Calculated properties

According to PBEsol, Sc$_4$HfZrO$_{10}$ (space group Amm2, #38) ((001) in-plane biaxial strain of -1.5%) has a lattice constant a of 10.30 Å, a lattice constant b of 3.862 Å, a lattice constant c of 10.53 Å, a density of 4.832 g/cm³, a mean distance to the nearest neighbour of 2.029 Å and a shortest distance from Sc to its first shell of neighbours of 2.014 Å. At the PBEsol level, RhCo (space group R$\bar{3}$m, #166) (external pressure of 3 GPa) shows a lattice constant a of 2.597 Å, a lattice constant c of 12.46 Å, a density of 11.08 g/cm³, a mean distance to the nearest neighbour of 2.561 Å, a shortest distance from Rh to its first shell of neighbours of 2.561 Å and a longest distance from Rh to its first shell of neighbours of 2.597 Å. According to PBEsol, ordered InP$_{0.5}$As$_{0.5}$ (space group Pmm2, #25) ((001) in-plane biaxial strain of +4.5%) has a lattice constant a of 4.425 Å, a lattice constant b of 4.425 Å, a lattice constant c of 16.98 Å, a density of 5.027 g/cm³, a mean distance to the nearest neighbour of 2.617 Å and a shortest distance from P to its first shell of neighbours of 2.596 Å. According to PBE, ZrCu$_2$Cd (space group Fm$\bar{3}$m, #225) has a lattice constant a of 6.404 Å, a density of 8.363 g/cm³ and a mean distance to the nearest neighbour of 2.773 Å. According to r2SCAN, YInAlGaO$_6$ (space group R3, #146) ((0001) in-plane biaxial strain of +0.5%) has a lattice constant a of 5.300 Å, a lattice constant c of 13.22 Å, a density of 6.139 g/cm³, a mean distance to the nearest neighbour of 1.971 Å, a shortest distance from In to its first shell of neighbours of 2.141 Å and a longest distance from In to its first shell of neighbours of 2.287 Å. At the r2SCAN level, Ru2CoNiAl4 (space group Cmmm) (-1% biaxial strain in the (001) plane) shows a lattice constant a of 5.838 Å, a lattice constant b of 11.37 Å, a lattice constant c of 2.971 Å, a density of 7.206 g/cm³, a mean distance to the nearest neighbour of 2.507 Å and a shortest distance from Al to its first shell of neighbours of 2.495 Å. At the PBEsol level, Si3CO8 (space group C2) shows a lattice constant a of 6.569 Å, a lattice constant b of 6.560 Å, a lattice constant c of 6.519 Å, a density of 2.651 g/cm³, a mean distance to the nearest neighbour of 1.522 Å and a β of the conventional cell of 90.32 °. At the PBEsol level, NbSiO4 (space group Cmmm) (at 3 GPa) shows a lattice constant a of 6.513 Å, a lattice constant b of 6.395 Å, a lattice constant c of 2.754 Å, a density of 5.355 g/cm³, a mean distance to the nearest neighbour of 1.822 Å and a mean distance from the Nb site to its 6 nearest neighbours of 2.026 Å. According to PBEsol, Ni$_2$AuAg (space group Pmm2, #25) (-1% uniaxial strain parallel to [100]) has a lattice constant a of 2.689 Å, a lattice constant b of 4.329 Å, a lattice constant c of 4.729 Å, a density of 12.73 g/cm³, a mean distance to the nearest neighbour of 2.662 Å and a shortest distance from Ag to its first shell of neighbours of 2.682 Å. According to PBEsol, InAlPAs (space group Pmm2) (+0.75% biaxial strain in the (001) plane) has a lattice constant a of 4.098 Å, a lattice constant b of 4.125 Å, a lattice constant c of 5.722 Å, a density of 4.252 g/cm³, a mean distance to the nearest neighbour of 2.457 Å and a shortest distance from As to its first shell of neighbours of 2.466 Å. At the LDA level, In$_3$Al$_3$PSb$_5$ (space group P3m1, #156) shows a lattice constant a of 4.369 Å, a lattice constant c of 21.50 Å, a density of 4.974 g/cm³ and a mean distance to the nearest neighbour of 2.648 Å. According to rev-vdW-DF2, Sn2Si3C4Ge (space group R3m) has a lattice constant a of 3.187 Å, a lattice constant c of 50.13 Å, a density of 4.999 g/cm³ and a mean distance to the nearest neighbour of 2.023 Å.